DFT results

TaIr₂ [Cmmm, #65], (010) facet, 18.0 Å thick film / r2SCAN / DOS within ~0.2 eV of E_F: 0.514 states/eV per atom
CaNiAsN [P4/nmm, #129] / PBEsol / DOS within ~0.2 eV of E_F: 0.429 states/eV per atom / Hill shear modulus: 51.51 GPa / Hill Young's modulus E_H: 133.9 GPa / C11: 156.4 GPa / C12: 71.84 GPa / C13: 84.39 GPa
Ca5Mg [P4/mmm] / r2SCAN / DOS within ~0.2 eV of E_F: 1.052 states/eV per atom
Hf₃Mn₂Pd [P4/mmm, #123], (110) facet, 9.0 Å thick film / r²SCAN+rVV10 / DOS within ~0.2 eV of E_F: 0.712 states/eV per atom / DOS spin polarization near E_F: -10.26 %
Ir₈Rh [I4/mmm, #139], (100) facet, 4.1 Å thick film / HISS / DOS within ~0.2 eV of E_F: 0.683 states/eV per atom
CoTe2 [C2/m], (110) surface, 10.0 Å film / HSE12s / DOS within ~0.2 eV of E_F: 0.239 states/eV per atom
FeAl₆Ge₂ [P6̄2m, #189], (101̄0) facet, 11.7 Å thick film / v2-sregTM / DOS within ~0.2 eV of E_F: 0.247 states/eV per atom
SrTiNiAs₂ [I4̄m2, #119], (100) facet, 7.9 Å thick film / r2SCAN / DOS within ~0.2 eV of E_F: 0.647 states/eV per atom
Fe₂Ir₃Zn [P4/mmm, #123], (110) facet, 3.8 Å thick film / LDA / DOS within ~0.2 eV of E_F: 1.542 states/eV per atom / DOS spin polarization near E_F: 3.33 % / maximum site-projected spin moment: 2.277 μB
TaWCr₂ [Fm3̄m, #225] / LDA (VWN) / DOS within ~0.2 eV of E_F: 0.607 states/eV per atom / mean carrier speed at the Fermi energy: 5.029 10⁵ m/s
WPd₄ [I4/m, #87], (001) facet, 9.6 Å thick film / PBEsol / DOS within ~0.2 eV of E_F: 0.884 states/eV per atom
Pt₄NiGa [Cmmm, #65], (010) facet, 11.1 Å thick film / r2SCAN / DOS within ~0.2 eV of E_F: 0.668 states/eV per atom / DOS spin polarization near E_F: -42.53 % / maximum site-projected spin moment: 0.994 μB
Pd₈SnAs₂ [P1̄, #2], (100) facet, 8.9 Å thick film / HSE06 / DOS within ~0.2 eV of E_F: 0.303 states/eV per atom
Ti₃TaCoAl₅ [P4mm, #99], (110) facet, 5.9 Å thick film / HSE06 (remark: doubtful: the cells may be in different spin or electronic states, so their differences needn't come from the stated change) / DOS within ~0.2 eV of E_F: 0.516 states/eV per atom
TiNbSe [P4/nmm, #129] / LDA / DOS within ~0.2 eV of E_F: 0.613 states/eV per atom
Ti5AlPb2 [I4/mcm], (101) surface, 9.3 Å film / HISS / DOS within ~0.2 eV of E_F: 0.604 states/eV per atom
Po [Pm-3m], (311) surface, 11.9 Å film / r²SCAN+SOC / DOS within ~0.2 eV of E_F: 0.539 states/eV per atom
ZrTi₃N₂ [Amm2, #38], (010) facet, 13.9 Å thick film / r²SCAN+SOC / DOS within ~0.2 eV of E_F: 0.632 states/eV per atom
Ca₂AlF₈, (100)-oriented film, thickness ≈ 13 Å, indices referred to the ordered cell, Sr substituted for the outermost Ca / PBEsol / DOS within ~0.2 eV of E_F: 1.005 states/eV per atom
Ni₃Au₂CuSn₆ [P3̄1m, #162], (101̄0) facet, 6.1 Å thick film / r²SCAN+rVV10 / DOS within ~0.2 eV of E_F: 0.517 states/eV per atom
Ba₃Ag₂Sn₂ [C2/m, #12], (010) facet, 4.9 Å thick film / PBEsol / DOS within ~0.2 eV of E_F: 0.923 states/eV per atom
Nb₂Cu [I4/mcm, #140], (101) facet, 13.3 Å thick film / HSE06 / DOS within ~0.2 eV of E_F: 0.806 states/eV per atom
TaNbSi [Fmmm, #69], (110) facet, 8.8 Å thick film / vdW-DF2 / DOS within ~0.2 eV of E_F: 0.789 states/eV per atom
LaZnAl [Imm2, #44] / WC / DOS within ~0.2 eV of E_F: 0.550 states/eV per atom